Simulation summary

cubic Fr$_{2}$ScAgCl$_{6}$ (space group Fm$\bar{3}$m, no. 225) by GGA-PBEsol → directionally averaged hole effective mass (harmonic mean) 0.856 mₑ, modulus of rigidity (Hill average) 11.13 GPa, modulus of elasticity (Hill average) 29.90 GPa, elastic stiffness c11 44.37 GPa, elastic stiffness c12 25.40 GPa
monoclinic V$_{2}$Co$_{2}$RhPt (space group Pm, no. 6) by optPBE-vdW → volume 12.8 Å³ per atom
(100)-oriented tetragonal BaIrRhSi$_{2}$ surface (space group I$\bar{4}$m2, no. 119), 4.1 Å slab by r²SCAN → mean nearest-neighbour (NN) spacing 2.482 Å, slab thickness d between the centres of the outermost atoms 3.536 Å, shortest interatomic contact 2.240 Å
(001)-oriented tetragonal MnSi$_{2}$ surface (space group I4/mmm, no. 139), 11.0 Å slab by HISS → computed VBM–CBM gap 0.00 eV
(11$\bar{2}$0)-oriented rhombohedral CoPtGe$_{4}$ surface (space group R$\bar{3}$m, no. 166), 6.1 Å slab by HSE (remark: doubtful: it includes the strain energy of another functional's geometry) → γ$_{surf}$ 1.13 J/m2
(001)-oriented orthorhombic BaSrGe$_{3}$ surface (space group Cmcm, no. 63), 8.4 Å slab by r²SCAN → γ$_{surf}$ 0.53 J/m2
double perovskite Ca$_{2}$CoTeO$_{6}$, strontium atom occupying a calcium lattice site (Sr$_{\mathrm{Ca}}$), site fraction 1/8 by optPBE-vdW (remark: doubtful: it includes the strain energy of another functional's geometry) → energy of substitution 0.30 eV
(001)-oriented orthorhombic Ni$_{2}$SnAs surface (space group Pmmn, no. 59), 13.0 Å slab by r²SCAN → E$_{vac}$ − E$_{F}$ 4.51 eV
tetragonal LuPO$_{4}$ (space group P4/nbm, no. 125) by HSE → computed VBM–CBM gap 6.39 eV; vs observed: LuPO4 (I41/amd): band gap 8.27 eV (approximate)
RbTiSe$_{2}$, (001)-cut slab, slab thickness of about 8 Å, indexed in the ordered cell, Se atoms nearest the surface replaced with Te by LDA → max. atomic spin moment m$_{s}$ 0.726 μB
rhombohedral Rb$_{3}$K$_{2}$AgSb$_{2}$ (space group R$\bar{3}$m, no. 166), neutral antimony vacancy (V$_{\mathrm{Sb}}$), vs. pure elements, 32 atoms/cell by r²SCAN → E$_{f}$ 3.27 eV
monoclinic Co$_{2}$Ti$_{3}$Ge$_{4}$ (space group C2/m, no. 12) by GGA-PBEsol → volume 14.3 Å³ per atom
CaZnAsH (space group R-3m), (11-20) surface, 4.1 Å film by HISS → electron affinity (EA) 2.27 eV
orthorhombic RhCu$_{2}$Al$_{4}$ (space group Cmmm, no. 65), neutral copper on the rhodium site (Cu$_{\mathrm{Rh}}$), supercell of 42 atoms by r2SCAN+D3(BJ)-ATM → N(E) within ~0.4 eV of E$_{F}$ 0.207 states/eV per atom
MgSiPAs (space group I212121) by r²SCAN → volume 22.0 Å³ per atom
Zr6CN2 (space group P-31m), (10-10) surface, 19.6 Å film by GGA-PBEsol → E$_{vac}$ − E$_{F}$ 3.10 eV
(101)-oriented tetragonal Zr$_{4}$ZnGa surface (space group P4/mcc, no. 124), 8.2 Å slab by HSE → computed VBM–CBM gap 0.00 eV
cubic ordered LaSe$_{0.75}$S$_{0.25}$ (space group Pm$\bar{3}$m, no. 221) by GGA-PBEsol → N(E) within ~0.4 eV of E$_{F}$ 0.539 states/eV per atom, modulus of rigidity (Hill average) 37.69 GPa, modulus of elasticity (Hill average) 97.79 GPa, maximum zone-centre phonon frequency ω$_{max}$ of the modelled cell 216.8 cm-1, mixing energy relative to LaS and LaSe in the Fm$\bar{3}$m structure 14.63 meV per atom, Poisson's ratio (Voigt–Reuss–Hill average) 0.297
MgRh2Zn3 (space group P21/m), (010) surface, 4.0 Å film by AM05 (remark: doubtful: it includes the strain energy of another functional's geometry) → γ$_{surf}$ 1.78 J/m2
trigonal HfTiN (space group P3m1, no. 156), neutral hafnium vacancy (V$_{\mathrm{Hf}}$), supercell of 27 atoms by r²SCAN → N(E) within ~0.4 eV of E$_{F}$ 0.700 states/eV per atom
InGaAsSb (space group P4mm), (110) surface, 16.1 Å film by LDA → computed VBM–CBM gap 0.00 eV
trigonal ordered Ga$_{0.875}$Al$_{0.125}$Te$_{0.375}$Se$_{0.625}$ (space group P3m1, no. 156), bromine atom occupying a selenium lattice site (Br$_{\mathrm{Se}}$) (site 2 of 5), site fraction 1/15 by r2SCAN+D3(BJ) → energy of substitution 1.59 eV
Sc2BiSbTe6 (space group P1) by revTPSS → computed largest energy gap near the Fermi level 0.931 eV, computed occupied-unoccupied gap 0.931 eV
SiTe, sheet by HSE → electron affinity (EA) 3.70 eV